crystal & space group & system & theory & result \\
\hline
Si$_5$GeN$_8$ & Pm & +0.75% biaxial strain in the (001) plane & PBE & harmonic average of the effective mass of holes over crystal directions 1.082 m₀; ΔE vs. the undeformed cell 1.622 meV/atom; mean in-plane stress σ$_∥$ (positive = tensile) 3.167 GPa \\
W$_2$NbCN$_2$ & C2 & +2.25% shear strain between [100] and [010] & PBE & DOS within ~0.2 eV of E$_F$ 0.299 states/eV per atom \\